Computed values

* IrSn2 (Fm-3m): DFT (r2SCAN) density of states within about 0.2 eV of the Fermi level 0.397 states/eV per atom, mean Fermi velocity 8.204 10⁵ m/s
* B2CTe, atomically thin sheet: hybrid DFT (HSE06) computed band gap 0.00 eV